CdZnTe2 (Pmn21, no. 31) by r²SCAN => maximum first-shell bond length around zinc 2.684 Å
MgZn3O4 (Cm), +2.4% biaxial strain in the (100) plane by GGA-PBEsol => maximum first-shell bond length around zinc 2.008 Å, strain along the (100) plane normal -2.789 %
Mg2ZnO3 (Immm) by GGA-PBEsol => maximum first-shell bond length around zinc 2.143 Å
Mg6CdZnO8 (C2/m), +0.75% uniaxial strain along [100] by GGA-PBE => maximum first-shell bond length around zinc 2.281 Å, avg. transverse strain ε_T -0.155 %
Zn2SSe (Cm), +0.5% biaxial strain in the (100) plane by GGA-PBEsol => maximum first-shell bond length around zinc 2.448 Å, strain along the (100) plane normal -0.324 %
MgZn2O3 (Cmc21, no. 36), +3% biaxial strain parallel to (001) by GGA-PBEsol => maximum first-shell bond length around zinc 2.004 Å, strain along the (001) plane normal -3.706 %
Zn3O2S (Imm2) by GGA-PBE => maximum first-shell bond length around zinc 2.043 Å
NaZnHCl2 (Pmmm, no. 47) by GGA-PBE => maximum first-shell bond length around zinc 1.726 Å
SnZnSeTe (Pm, no. 6), -3% biaxial strain parallel to (001) by r²SCAN => maximum first-shell bond length around zinc 2.569 Å
Mo2Re2ZnAl (Cm, no. 8), +3.6% biaxial strain parallel to (100) by GGA-PBEsol => maximum first-shell bond length around zinc 3.294 Å, strain along the (100) plane normal -3.891 %
HgZn4S3Se2 (Cm, no. 8), -1% biaxial strain parallel to (0001) by GGA-PBEsol => maximum first-shell bond length around zinc 2.438 Å, strain along the (0001) plane normal 0.689 %
ZnSiO3 (Imm2, no. 44) by GGA-PBEsol => maximum first-shell bond length around zinc 2.029 Å
Na6ZnSn2 (C2/m), -2.4% biaxial strain in the (010) plane by r²SCAN => maximum first-shell bond length around zinc 2.543 Å, strain along the (010) plane normal 0.920 %
ZnMnTe2 (Pmmm, no. 47), +2.25% biaxial strain parallel to (010) by GGA-PBEsol => maximum first-shell bond length around zinc 2.900 Å, strain along the (010) plane normal -1.778 %
AuZn2Ga2 (Ccc2), -1.5% biaxial strain in the (010) plane by GGA-PBE => maximum first-shell bond length around zinc 3.069 Å
orthorhombic ZnGeN2 (Pna21) by GGA-PBEsol => maximum first-shell bond length around zinc 2.033 Å